* InBi [P4/nmm], dilute Te solute: r²SCAN+rVV10 (remark: it replaces Bi; with a chemical potential of -0.05 eV for the replaced atom) ΔH_sol (elemental solute reference) -0.68 eV